Computed values

formula; space group; system; method; remark; result
missing O atom with 2 F atoms added, near the boundary of amorphous HfO2 on amorphous In3GaZn2O8; -; a-HfO2 side of interface 1, d = 0.1 Å; DFT-HSE06; "one site in one model; this method missed its lab check"; A_iso(17O) of the atom with the highest spin population, q = +1 -49.1 MHz
monoclinic HfO2; -; Va_Hf-F_O associate, charge -3, on the O site with 3 Hf at 2.04 to 2.14 Å, atom: F with 2 Hf at 2.06 to 2.16 Å and 2 O at 2.49 to 2.67 Å, part of the defect; r2SCAN ΔSCF; such values missed their lab check, which had only other elements; "F 1s core-level shift with respect to F_O in the +1 charge state -1.99 eV; F 1s initial-state CLS vs. F_O (q = +1) -1.95 eV; final-state screening term in ΔEB(F 1s) relative to F_O(q = +1) -0.04 eV"
C49 HfSi2; Cmcm; (010) top surface, current along [001], single crystal with fully diffuse surfaces; r2SCAN + a Boltzmann size-effect model; "not checked against measurements; its bulk resistivity comes from a calculation that missed its lab check"; "resistivity at 295 K for a film thickness of 5 nm 20.4 μΩ-cm; resistivity at 295 K for a film thickness of 10 nm 16.2 μΩ-cm; resistivity at 295 K for a film thickness of 20 nm 13.9 μΩ-cm"
cubic rocksalt (B1) Ga0.75Sc0.25N with 12.5% yttrium substitution on the cation sublattice; -; σ = 0, single SQS configuration, Ga30Sc12Y6N48; HSE06 on r2SCAN+rVV10 geometries; not checked against measurements; "valence-band-edge shift from the wurtzite phase, referenced to the anions 0.57 eV; shift of the conduction band minimum from its wurtzite-phase value, referenced to the anions -0.08 eV"
gas-phase EI fragmentation GaCl2(PH3) + e⁻ → [GaCl(PH3)]⁺ + Cl + 2e⁻; -; -; r2SCAN-D4//ωB97X-D3(BJ); not checked against measurements; thermochemical reaction threshold ΔE(0 K) 10.70 eV
the gas-phase reaction Al(iBu)Cl2 → AlHCl2 + Me2C=CH2; -; -; CCSD(T)//PBE0-D3(BJ); not checked against measurements; ΔrH(298 K) 110.2 kJ mol⁻¹
aqueous conversion of [Zn(NH3)(H2O)5]²⁺ (octahedral, singlet) to [Zn(NH3)(H2O)3]²⁺ (tetrahedral, singlet); -; atom balance closed with H2O(liq); r2SCAN-D4/SMD//B3LYP-D4 with no outer waters; not checked against measurements; change in standard Gibbs free energy at 25 °C 26.3 kJ mol⁻¹
gaseous RuBr(CO)3; -; name: bromotricarbonylruthenium; B2GP-PLYP-D3(BJ)//ωB97X-D3(BJ); not checked against measurements; "vertical IP 9.08 eV; adiabatic ionization energy (AIE) 7.95 eV; E(neutral) − E(anion) with both at the neutral equilibrium geometry 2.93 eV; AEA 3.26 eV; vertical electron detachment energy of the anion 3.98 eV"
decomposition of adsorbed Al(Me-amd)Cl to adsorbed AlCl and adsorbed Me-amd on IrAl(110) terminated by both Al and Ir; -; Me-amd: N,N'-dimethylacetamidinate; rev-vdW-DF2; -; "breaking Al-N bond distance at the TS 2.99 Å; rigid-slab imaginary frequency at the first-order saddle point, given as a positive number 16 cm-1; q_ads(TS), net Bader charge 0.51 e; ΔZPE‡ (forward) -0.01 eV"
C at the (114)[1-10] Σ9 STGB of fcc Cu; -; interstitial impurity, 0.92 impurity atoms per nm²; DFT-r2SCAN; a lower structure may exist; "shortest C-Cu contact 1.96 Å; Bader charge on the carbon solute -1.03 e; normal expansion relative to the clean grain boundary 0.04 Å"
clean Ir(111) surface; -; C atom (bonded to H, 2 C and Pt, and to Ir of the surface) of intact adsorbed Pt(MeCp)Me3, coverage 0.98 × 10¹⁴ cm⁻²; RPBE ΔSCF on r2SCAN+rVV10 geometries; its lab check passed, but had no case like this; C 1s core-electron binding energy (CEBE) from EF on a scale anchored to one measured line 284.27 eV
SiGe (F-43m) with In replacing 3.7% of the Ge atoms (8.7×10²⁰ cm⁻³); -; chemically ordered alloy, periodic neutral impurities, r2SCAN lattice of the undoped host, spin-orbit coupling neglected; DFT-r2SCAN; the same calculation in HSE06 missed its lab check; "optical effective mass m*_opt (undoped host, rigid bands, same hole concentration) 0.325 m0; rigid-band unscreened plasma energy of the pristine host at equal hole density 1.92 eV"
the gas-phase dissociative electron attachment e⁻ + InH(NH2)2 → InH(NH2) + NH2⁻; -; -; B2GP-PLYP-D3(BJ)//ωB97X-D3(BJ); not checked against measurements; thermochemical reaction threshold ΔE(0 K) 2.50 eV
low-density amorphous InGaZnO4 (5.53 g/cm³); -; "O atom (bonded to 1 In and 3 Zn; 3.60 Å from the defect) at an O vacancy (charge 0; the missing O was bonded to 1 In, 1 Ga and 2 Zn; nearest metals In at 1.9 Å, Zn at 2.0 Å, Zn at 2.2 Å, Ga at 2.3 Å and Zn at 3.6 Å)"; DFT-r2SCAN; "not checked against measurements; a learned potential made the glass; with the core hole its sign may differ"; "O 1s XPS binding energy shift (initial-state approximation) referenced to the mean of all O sites in the defect-free film 0.35 eV; initial-state ΔBE(O 1s) vs. the same atom without the defect -0.01 eV"
α-cristobalite SiO2(101) surface with 4.9 single silanol groups per nm²; -; "N atom (in C9H17N2Zr; bonded to 2 C and Zr; accepting an H bond from O; one of 2 alike) of the adsorbed product of the step O-H* + ZrCp(NMe2)3 → O-Zr(C5H5)(NMe2)2* + HNMe2, coverage 0.61 × 10¹⁴ cm⁻²"; HSE06 ΔSCF on r2SCAN+rVV10 geometries; "not checked against measurements; the product may have lower forms"; shift in N 1s binding energy from that of N bonded to 2 C and Zr in tris(dimethylamido)cyclopentadienylzirconium vapour 0.57 eV
the gas-phase dissociative electron attachment e⁻ + HfCl2(OMe) → HfCl(OMe)⁻ + Cl; -; -; PBE0-D3(BJ)//ωB97X-D3(BJ); not checked against measurements; thermochemical reaction threshold ΔE(0 K) 4.46 eV
Ge substituting for one Mo atom at a depth of 2.1 Å in Mo(110); -; -; rev-vdW-DF2; run without spin, though it may be magnetic; "h_Ge above the clean-surface top atomic plane -2.15 Å; displacement Δr of Ge from its nominal lattice site 0.03 Å; minimum Ge–Mo interatomic distance 2.70 Å; Bader effective charge of Ge -0.40 e; maximal displacement magnitude among host atoms 0.07 Å"
Nb3Se4; P63/m, no. 176; cell and coordinates from the r²SCAN meta-GGA; LAK; -; "G/A (ballistic) across (0001) 0.292 ×10¹⁵ S/m²; G/A (ballistic) across (10-10) 0.0480 ×10¹⁵ S/m²; G/A (ballistic) across (11-20) 0.0476 ×10¹⁵ S/m²; G/A (ballistic) across (10-11) 0.271 ×10¹⁵ S/m²"
zinc-blende BP; F-43m; Be on B's site, charge -1; DFT-PBEsol; -; isotropic on-site force constant of Be 16.1 eV/Å²
Cu2O(100) with 5.6 bridging OH per nm² (a model of copper's native oxide); -; "tetrakis(dimethylamido)hafnium adsorbed on a full inhibitor layer of aniline (bound by aniline + OH* → C6H6N* + H2O; 4.2 per nm²), 1.43 nm² cell"; transition-state theory on optB88-vdW//r2SCAN+rVV10; "not checked against measurements; with estimated vibrations"; "Arrhenius activation energy for molecular desorption (250 °C) 0.81 eV; base-10 logarithm of the rate constant for desorption of the intact molecule in s⁻¹ at 150 °C 9.4; base-10 logarithm of the rate constant for desorption of the intact molecule in s⁻¹ at 250 °C 11.3; base-10 logarithm of the rate constant for desorption of the intact molecule in s⁻¹ at 350 °C 12.5"
H at an interstitial site in amorphous In-Ga oxide (In:Ga = 1:2 at. ratio); -; S3 (180-atom structural model); r2SCAN + transition-state theory; "a learned potential made the glass; not checked against measurements"; "H/D isotope effect on diffusivity (DH/DD) at 100 °C 1.3; H/D isotope effect on diffusivity (DH/DD) at 200 °C 1.3; H/D isotope effect on diffusivity (DH/DD) at 300 °C 1.4; H/D isotope effect on diffusivity (DH/DD) at 400 °C 1.4"
gaseous W(NH2)2(CO)5; -; -; ωB97X-D3(BJ); a species has a lower, rearranged form; dipole moment 0.97 D
h-BN; -; Ag_i, μi = μi(pure element) for every species; DFT-HSE06; "a lower state may be missing; not checked against measurements"; "formation energy with the Fermi level at midgap 4.06 eV; most stable charge state with the Fermi level at midgap 1 e; defect formation energy at the valence band maximum (q = +1) 1.30 eV; defect formation energy at the valence band maximum (q = 0) 5.54 eV; defect formation energy at the valence band maximum (q = -1) 9.87 eV"
an isolated pair of neutral Be and Tc atoms; -; lowest electronic state found, classical scattering by the repulsive part of the potential, by centre-of-mass energy; scalar-relativistic ωB97M-V; not checked against measurements; "σMT(E = 100 eV) 2.17 Å²; σMT(E = 300 eV) 1.19 Å²; σMT(E = 1000 eV) 0.533 Å²; σMT(E = 3000 eV) 0.220 Å²"
one Ni atom on free-standing monolayer 1T-SnS2 with one S vacancy in the upper face; -; where it lands from above; r2SCAN+rVV10; this method missed its lab check; height above the mid-plane of the sheet 1.87 Å
V; Im-3m; H trapped at a vacancy; DFT-r2SCAN; "not checked against measurements; run without spin, though r2SCAN would give the crystal moments"; "log10 of the vacancy concentration per host atom required to trap 50% of the H at 100 °C -5.3; log10 of the vacancy concentration per host atom required to trap 50% of the H at 400 °C -3.1; log10 of the vacancy concentration per host atom required to trap 50% of the H at 800 °C -2.0"
MgO; Fm-3m; Ge on Mg's site, charge 0, atom: Mg with 6 O at 2.01 to 2.11 Å, 4.3 Å from the defect; HSE06 ΔSCF on r2SCAN geometries; "such values missed their lab check, which had only other elements; the frozen core may make Mg's shifts 10 to 20% too large"; Mg 2p core-level binding energy shift from the defect-free crystal -0.24 eV
bilayer of WSSe (S-W-Se from the bottom) on MoSSe (S-Mo-Se from the bottom) midway between AbA BaB and AbA CbC stacking; -; site letters run upward, cations lowercase and anions uppercase, layers constrained to equal in-plane lattice constants; r2SCAN+rVV10; not checked against measurements; "total energy minus that of the AbA BaB stacking sequence 21.07 meV per unit cell; interlayer distance between facing atomic planes 3.327 Å; electrostatic potential difference (vacuum above minus vacuum below) 1411.7 mV"
pristine (-111) facet of m-ZrO2; -; F atom (bonded to Zr of the surface) of reacted WF6 (split into F5W (on O and Zr) and F (on Zr)), coverage 0.75 × 10¹⁴ cm⁻²; r2SCAN ΔSCF on r2SCAN+rVV10 geometries; "not checked against measurements; other products may be lower"; "ΔEB(F 1s) relative to W-bonded F in WF6 gas -4.87 eV; initial-state part of BE(F 1s) − BE(1s of W-bonded F in WF6 gas) -3.42 eV; final-state component ΔE_final of the F 1s shift from F bonded to W in WF6 gas -1.45 eV"
P at the Cu(111)/β-Si3N4(0001) coincidence interface; -; A = 0.50 nm² per solute, coincidence lattice of 9:1 surface meshes, azimuthal rotation 0°, Si3N4 strained by -0.3% and -0.3%; DFT-PBEsol; "not checked against measurements; an idealized interface, with no sites tried inside the Si3N4"; minimum segregation energy over all sites, relative to a substitutional site in bulk Cu (negative if bound) -0.46 eV
gaseous RhBr3⁻; -; quartet, anion of: rhodium tribromide; B2GP-PLYP-D3(BJ)//ωB97X-D3(BJ); a ground state's spin is unsure; Eel(doublet) − Eel(quartet) 0.07 eV
H2O* → OH* + H* on the Si-terminated (10-11) surface of hexagonal MoSi2; -; -; rev-vdW-DF2; this method missed its lab check; "forward barrier Ea,fwd, referenced to the adsorbed reactant 0.40 eV; Ea,app (from the gas-phase reactant) -0.01 eV"